DFT results

When an O atom (neighbours Ga at 1.81 Å (which has 4 O), Ga at 1.83 Å (4 O), Zn at 2.04 Å (4 O); 2.28 Å from the defect) at an O vacancy (charge +2; the missing O was bonded to 1 Ga and 3 Zn; nearest metals Zn at 2.0 Å, Zn at 2.3 Å, Zn at 2.5 Å, Ga at 3.2 Å and Ga at 3.2 Å) in amorphous oxide of Ga and Zn in the atomic ratio 1:1 is calculated with HSE06 ΔSCF on r2SCAN geometries (remark: not checked against measurements; a learned potential made the glass; includes a lasting rearrangement of the glass; without the cell's charged background, about 0.2 eV higher per unit of positive charge), the O 1s core-level shift (CLS) from the mean O binding energy in the pristine film is 0.77 eV.
When the metal/barrier/metal stack of fcc Cu(111), 4 atomic planes of NaCl-structure TaN(001), and fcc Cu(111) (layers given from bottom to top, coincidence supercell of 5:3:5 surface cells, strain ≤ 2.8%, close-packed directions rotated by 14° then 14° from one crystal to the next, both leads in the same orientation) is calculated with LAK + Landauer transport (remark: the same calculation in r2SCAN missed its lab check on sharp joins of pure metals; an idealized interface), the ASR (area-specific resistance) is 2.67 fΩ m², the average electron reflection coefficient is 74.8 % and the conductance per area from the Landauer formula is 0.2804 ×10¹⁵ S/m².
When MoCl5 adsorbed on a full inhibitor layer of 1,2-ethanedithiol (bound by ethanedithiol + NH2* → C2H5S2* + NH3; 3.4 per nm²) on amorphous Si3N4, surface groups: 4.3 NH2/nm² + 4.3 NH/nm² (in-plane cell area 1.16 nm²) is calculated with HSE06-D3(BJ)//r2SCAN+rVV10 (remark: not checked against measurements; one patch of a glass that a learned potential made; the reference layer relaxed to a lower form; the slab has a lower form), the energy change on adsorption of the intact molecule (negative if bound) is -1.20 eV.
When a free-standing (111) film of 2 cation layers cut from monoclinic (P21/c) HfO2 (with 4 × (O replaced by 2 F) on each face per 49 Å² cell) is calculated with one-shot HSE06 on r2SCAN+rVV10 orbitals and geometries (remark: not checked against measurements; it may have no barrier to the lower form; only metastable), the γ_surf (mean of both faces, relative to the crystal and free HF and H2O at 0 K) is -0.63 J m⁻², the relative energy ΔE with the bulk m-phase (P21/c) and isolated HF and H2O at 0 K as reference states is -476.0 meV per cation, the reaction energy relative to the bare film per O replaced by 2 F, consuming HF and releasing H2O (negative if favorable) is -1.480 eV and the shift in bulk-based ionization potential from the bare-slab value (averaged over both surfaces) is 2.80 eV.
When GaN (wurtzite), Zn content 16.7% and Zr content 16.7% of cation sites ((0001) film, -2% biaxial strain, one Ga32Zn8Zr8N48 SQS, single-domain) is calculated with LDA (remark: not checked against measurements), the piezoelectric coefficient e33 is 1.38 C/m², the piezoelectric coefficient e31 is -0.68 C/m², the piezoelectric coefficient e15 is -0.43 C/m² and the thin-film piezoelectric stress constant e31,f (clamped) is -1.25 C/m².
When an W atom occupying an Ta site in amorphous Ta4N5 (mean across local environments, one per site) is calculated with PBEsol on r2SCAN geometries (remark: not checked against measurements; a learned potential made the glass; some hops don't start from their lowest state; sites were chosen for an easy hop of the host's atom), the attractive interaction energy with a neighbouring Ta vacancy (negative if repulsive) is -0.16 eV, the energy barrier for hopping into an adjacent Ta vacancy is 1.10 eV and the difference in vacancy-mediated diffusion activation energy from Ta self-diffusion, taken as barrier difference less vacancy binding energy is 0.31 eV.
We ran r2SCAN on a Ga atom (bonded to 4 O; 3.66 Å from the defect) at an O vacancy holding one H (charge -1; as H on metal; the missing O was bonded to 3 Ga; nearest metals Ga at 1.5 Å, Ga at 1.7 Å, Ga at 2.2 Å, Ga at 2.9 Å and Ga at 3.4 Å) in Ga2O3 in the amorphous phase (remark: such values missed their lab check; a learned potential made the glass; metals trap two of the electrons, and in HSE06 such forms are almost never as stable as charge +1; includes a lasting rearrangement of the glass) and found that its ⁷¹Ga quadrupole coupling constant (C_Q) is -11.5 MHz and its asymmetry parameter of the nuclear quadrupole interaction is 0.67.
When R3m-phase InGaZnO4 doped on the Ga site at W/(W + Ga) = 25 at.% (3.1×10²¹ W atoms/cm³) (Ga/Zn layer-ordered crystal, periodic neutral dopants on C_s sites, pristine r2SCAN cell, no SOC) is calculated with TASK on r2SCAN geometries (remark: not checked against measurements; another form is close in energy, and other methods may prefer it; dopant states pin the Fermi level, so the carrier count is an estimate), the change in VBM energy due to doping, with the host atom cores as reference is -0.075 eV, the Bloch spectral weight of the VB edge is 93 %, the W character of the VBM is 1.1 %, the valence band edge spin splitting (minority minus majority) is 0.061 eV, the change in CBM energy due to doping, with the host atom cores as reference is -0.229 eV and the unfolded spectral weight of the conduction band minimum is 56 %.